Simulation summary

At the HISS level, the H–Ta complex (H_i–Ta_Hf) in ordered Hf0.5Zr0.5O2 (space group Pc) (net spin 0 μB at charge +2 and 1 μB at charge +1) (remark: one charge is never the lowest (negative U); the pair isn't bound at some charges; this method missed its lab check) shows an ε(+1/+2) − E_v of 4.97 eV and an E_c − ε(+1/+2) of 1.52 eV. According to DFT (r2SCAN), Ti-site Re (Re_Ti) in rutile TiO2 (net spin 1 μB at charge +2 and 2 μB at charge +1, in a metastable form at charge +1) (remark: depends on the cell's size; this method missed its lab check) has an ε(+1/+2) − E_v of 1.66 eV and an E_c − ε(+1/+2) of 0.56 eV. At the hybrid DFT (HSE06) level, an Au interstitial defect (Au_i) in zinc-blende GaAs (net spin 1 μB at charge 0 and 0 μB at charge -1, in a metastable form at charge -1) (remark: one charge is never the lowest (negative U)) shows an ε(-1/0) − E_v of 1.05 eV and an E_c − ε(-1/0) of 0.30 eV. At the hybrid DFT (HSE06) level, a Ru interstitial defect (Ru_i) in ordered Mg0.5Zn0.5Se (space group P-4m2) (an ordered alloy) (remark: a lower state may be missing; less sure for a partly filled d or f shell; the host's gap may be too narrow; this method missed its lab check) shows an ε(+1/+2) − E_v of 1.18 eV, an E_c − ε(+1/+2) of 1.76 eV, an ε(0/+1) − E_v of 1.98 eV and an E_c − ε(0/+1) of 0.96 eV. According to DFT (r2SCAN), Mg-site Nb (Nb_Mg) in B1 MgO (net spin 0 μB at charge +3 and 1 μB at charge +2) (remark: this method missed its lab check) has an ε(+2/+3) − E_v of 1.98 eV and an E_c − ε(+2/+3) of 3.71 eV. At the hybrid DFT (HSE06) level, OH on S's site in free-standing monolayer GeS (puckered) (remark: such values missed their lab check) shows an ε(0/+1) − E_v of 1.17 eV, an E_c − ε(0/+1) of 1.29 eV, an absolute (+1/0) transition level (vacuum level = 0) of -4.42 eV, an ε(-1/0) − E_v of 1.61 eV, an E_c − ε(-1/0) of 0.85 eV and an absolute (0/-1) transition level (vacuum level = 0) of -3.98 eV. According to DD-r²SCAN, Zr-site Mn (Mn_Zr) in monoclinic ZrO2 (space group P21/c) (net spin 4 μB at charge +1 and 3 μB at charge 0) (remark: the spin is unsure; the host itself traps this carrier about as well) has an ε(0/+1) − E_v of 1.08 eV and an E_c − ε(0/+1) of 4.93 eV. According to HISS, La-site C (C_La) in hexagonal La2O3 (net spin 1 μB at charge -4 and 0 μB at charge -5) (remark: the same atoms are lower as another defect; an unsure charge correction; this method missed its lab check) has an ε(-5/-4) − E_v of 5.06 eV and an E_c − ε(-5/-4) of 0.83 eV. According to rev-vdW-DF2, an adsorbed Ti atom on an isolated WSe2 monolayer (2H polytype) with both in-plane lattice constants expanded by 4% (remark: a shallow level, mostly set by the cell's size; depends on the cell's size; the same atoms are lower as another defect; such values missed their lab check) has an ε(0/+1) − E_v of 0.70 eV, an E_c − ε(0/+1) of 0.39 eV and an absolute (+1/0) transition level (vacuum level = 0) of -4.72 eV. At the r²SCAN with HSE06 band edges + a hydrogenic model with r²SCAN's band mass level, Zn-site Ir (Ir_Zn) in ordered inverse spinel SnZn2O4 (space group P4122) (on the 4a site with 6 O neighbours at a mean 2.13 Å) (remark: spin-orbit coupling matters here, and is left out; less sure for a partly filled d or f shell; the host's gap may be too narrow) shows an ε(0/+1) − E_v of 3.24 eV and an E_c − ε(0/+1) of 0.03 eV. According to hybrid DFT (HSE06), the N–Sn complex (N_i–Sn_Si) in c-Si (net spin 0 μB at charge +1 and 1 μB at charge 0) has an ε(0/+1) − E_v of 0.62 eV and an E_c − ε(0/+1) of 0.52 eV. According to DD-r²SCAN, the F–C complex (F_C–C_Si) in 4H-SiC (on the hexagonal site of Si and the quasi-cubic site of C, and after taking an electron on the hexagonal site of C and the hexagonal site of Si, net spin 1 μB at charge -2 and 0 μB at charge -3, in a metastable form at charge -3) (remark: one charge is never the lowest (negative U)) has an ε(-3/-2) − E_v of 3.30 eV and an E_c − ε(-3/-2) of 0.20 eV. According to DFT (r2SCAN), the S–S complex (S_N–S_N) in 2H-AlN (in its lowest form at each charge) (remark: its two charges lie on unlike sites or axes; not checked against measurements) has an ε(-1/0) − E_v of 4.82 eV, a d(E_T − E_V)/dp, 0/-1 level of 21 meV/GPa and a pressure coefficient of E_C − ε(0/-1) of 21 meV/GPa. According to DFT (r2SCAN), the vacancy–Mo complex (V_In–Mo_In) in bixbyite In2O3 (space group Ia-3) (on the In site with 6 O neighbours at a mean 2.19 Å and the In site with 6 O neighbours at a mean 2.19 Å, net spin 0 μB at charge +2 and 1 μB at charge +1, in a metastable form at charge +1) (remark: one charge is never the lowest (negative U); this method missed its lab check) has an ε(+1/+2) − E_v of 1.51 eV and an E_c − ε(+1/+2) of 0.16 eV. According to HSE06 + a hydrogenic model with r²SCAN's band mass, interstitial Cu in zinc-blende CdTe (space group F-43m) (remark: a lower state may be missing; spin-orbit coupling matters here, and is left out; less sure for a partly filled d or f shell; this method missed its lab check) has an ε(0/+1) − E_v of 1.56 eV and an E_c − ε(0/+1) of 0.01 eV. At the hybrid DFT (HSE06) level, Mg-site Cr (Cr_Mg) in ordered Mg0.25Zn0.75Se (space group P-43m) (an ordered alloy) (remark: less sure for a partly filled d or f shell; the host's gap may be too narrow; this method missed its lab check) shows an ε(0/+1) − E_v of 0.61 eV, an E_c − ε(0/+1) of 2.03 eV, an ε(-1/0) − E_v of 2.34 eV and an E_c − ε(-1/0) of 0.30 eV. According to HISS, Al-site Tc (Tc_Al) in alpha-Al2O3 (net spin 1 μB at charge +3 and 2 μB at charge +2) (remark: this method missed its lab check) has an ε(+2/+3) − E_v of 0.47 eV and an E_c − ε(+2/+3) of 8.97 eV. According to r²SCAN+rVV10 + SOC, Ga on In's site beside a vacancy of Se in free-standing monolayer InSe (remark: such values missed their lab check) has an ε(+1/+2) − E_v of -0.20 eV, an E_c − ε(+1/+2) of 2.24 eV, an absolute (+2/+1) transition level (vacuum level = 0) of -6.44 eV, an ε(0/+1) − E_v of 0.23 eV, an E_c − ε(0/+1) of 1.82 eV and an absolute (+1/0) transition level (vacuum level = 0) of -6.01 eV. At the DD-r²SCAN level, the Mg–Cd complex (Mg_Ga–Cd_Ga) in hexagonal GaN (in its lowest form at each charge) (remark: not checked against measurements) shows an ε(-1/0) − E_v of 0.64 eV, a d(E_T − E_V)/dp, 0/-1 level of -1 meV/GPa and a pressure coefficient of E_C − ε(0/-1) of 38 meV/GPa. At the DD-r²SCAN level, the Sc–N complex (Sc_Hf–N_O) in m-HfO2 (in its lowest form at each charge) (remark: the pair may not be bound; its two charges lie on unlike sites or axes; not checked against measurements) shows an ε(-2/+1) − E_v of 2.57 eV, a d(E_T − E_V)/dp, +1/-2 level of 8 meV/GPa and a pressure coefficient of E_C − ε(+1/-2) of -1 meV/GPa. According to hybrid DFT (HSE06), Nb-site Ba (Ba_Nb) in B-Nb2O5 (space group C2/c) (remark: the host's gap is unsure) has an ε(-3/-1) − E_v of 2.25 eV and an E_c − ε(-3/-1) of 1.83 eV. At the DD-r²SCAN level, the Zn–Sb complex (Zn_Sn–Sb_Sn) in cassiterite (SnO2) (in its lowest form at each charge) (remark: not checked against measurements) shows an ε(-1/0) − E_v of 1.61 eV, a d(E_T − E_V)/dp, 0/-1 level of -3 meV/GPa and a pressure coefficient of E_C − ε(0/-1) of 57 meV/GPa. Experimentally, ZnS (phase not stated) has a defect level above the valence band of 2.78 eV (for Cr, single acceptor (0/-), optical value). According to hybrid DFT (HSE06), Cr on Zn's site in zinc-blende ZnS (space group F-43m) (in its lowest form at each charge) (remark: not checked against measurements) has an ε(-1/0) − E_v of 2.70 eV, a d(E_T − E_V)/dp, 0/-1 level of -2 meV/GPa and a pressure coefficient of E_C − ε(0/-1) of 65 meV/GPa. At the hybrid DFT (HSE06) level, the Na–N complex (Na_Zn–N_O) in zincite (ZnO) (in its lowest form at each charge) (remark: its two charges lie on unlike sites or axes; not checked against measurements) shows an ε(-1/+2) − E_v of 1.09 eV, a d(E_T − E_V)/dp, +2/-1 level of -40 meV/GPa and a pressure coefficient of E_C − ε(+2/-1) of 56 meV/GPa.